formula & symmetry & system & functional & remark & result & lab value \\
\hline
Mg2MnPd5(201) surface & Pbam & - & r2SCAN meta-GGA & - & E_vac − EF 4.35 eV & - \\
Mn4Fe3Al(112) surface & C2/m & slab: large & r2SCAN meta-GGA & - & ΔE_H* (r2SCAN) -0.862 eV; CO adsorption energy (r2SCAN) -2.13 eV; ΔE(H*) − ΔE(CO*) computed with r2SCAN 1.27 eV & - \\
spinel Y2CdS4 & Fd-3m & - & r2SCAN meta-GGA & - & E_form of the lowest-energy stoichiometric antisite pair 1.19 eV & - \\
PdSO3 & P2_1/m & - & r²SCAN+rVV10 & - & crystal density 4.44 g/cm3; signed distance to the hull of all other phases (positive above) 53 meV per atom; cohesive energy of the solid 4.20 eV per atom & - \\
MnSn2O6 & P4_2/mnm & start: r²SCAN & G₀W₀@r²SCAN & - & G₀W₀(r²SCAN) bandgap 2.96 eV; G0W0/r2SCAN lowest spin-allowed direct bandgap 2.99 eV; energy separation between spin-up and spin-down conduction band edges from one-shot GW on r2SCAN 0.30 eV; valence band edge spin splitting (G0W0 on r2SCAN) 0.03 eV & - \\
C14 ZrAl2 & P63/mmc & - & r2SCAN meta-GGA & - & crystal density 4.57 g/cm3; signed distance to the hull of all other phases (positive above) -55 meV per atom; cohesive energy of the solid 4.90 eV per atom; density of states at the Fermi energy 0.30 per eV per atom & density = 4.56 g/cm³ (C14, MgZn2 type Laves phase, calculated from X-ray cell) \\
AgCdGaTe3 & C2221 & (310) surface & r2SCAN meta-GGA & - & E_vac − E_VBM 5.34 eV & - \\
Sc4V2O9 & P-3c1 & - & r2SCAN meta-GGA & the magnetic order is undecided & magnetic moment 0.27 μB/atom & - \\
Pb2MgO3 & Pnma & - & r2SCAN meta-GGA & - & crystal density 7.90 g/cm3; signed distance to the hull of all other phases (positive above) 91 meV per atom; cohesive energy of the solid 4.36 eV per atom & - \\
Ag8Zn4Sc3MoF28 & Pm & - & r2SCAN meta-GGA & - & elastic shear modulus 22 GPa; modulus of elasticity in tension 59 GPa & - \\
ordered Hf0.75Zr0.25N & Pm-3m & neutral nitrogen vacancy, nitrogen-rich environment & r2SCAN meta-GGA & - & energy of formation 3.31 eV & - \\
ordered InSb0.75As0.25 & I-42m & - & r²SCAN+rVV10 & - & elastic shear modulus 24 GPa; modulus of elasticity in tension 61 GPa & - \\